Simulation summary

With HSE12+SOC, we obtain for ordered Ba₀.₅Sr₀.₅PdSiGe₂ [#38] (remark: doubtful: it includes the strain energy of another functional's geometry) an energy of mixing from BaPdSiGe2 and SrPdSiGe2 in the I4mm structure of 1.844 meV/atom.